First-principles data

| crystal | space group | case | method | remark | result |
|---|---|---|---|---|---|
| dititanium oxide | #136 | - | PBEsol | - | density of states within about 0.2 eV of the Fermi level 0.625 states/eV per atom |
| Fe2AsBr | #160 | - | MACE-MPA-0 (machine-learned potential) | not the ground state; doubtful: it relaxed to a cell whose proportions differ from the given one's by over 8% | shear modulus (Hill average) 20.19 GPa; Young's modulus (Hill average) 52.89 GPa; elastic constant C11 55.44 GPa; elastic constant C12 20.07 GPa; elastic constant C13 44.48 GPa; elastic constant C33 169.5 GPa |
| SnSi4C3Ge2 | #44 | (100) biaxial strain, ε = -0.5% | r²SCAN+rVV10 | - | lattice constant a 3.123 Å; lattice constant b 3.210 Å; lattice constant c 31.63 Å; density 4.319 g/cm³; mean distance to the nearest neighbour 2.022 Å; shortest distance from Si to its first shell of neighbours 1.803 Å |
| Ti6Y2N | #164 | lattice parameters set to Ti6In2N values | HSE06 | - | calculated band gap 0.00 eV |
| Pb2CuWO6 | #12 | - | r²SCAN | - | density 9.682 g/cm³; mean distance to the nearest neighbour 2.038 Å; lattice constant a 10.31 Å; lattice constant b 5.438 Å; lattice constant c 5.456 Å; β of the conventional cell 121.8 ° |
| YMoN2 | #166 | - | PET-OMAD-S (machine-learned potential) | - | lowest optical phonon at the zone centre (negative if imaginary) 153.1 cm⁻¹ |
| V2Si | #139 | - | r²SCAN-L | - | density of states within about 0.2 eV of the Fermi level 0.553 states/eV per atom; mean Fermi velocity 3.357 10⁵ m/s |
| Hg2Pb3SnS6 | #156 | - | PBEsol | - | formation energy -0.37 eV/atom |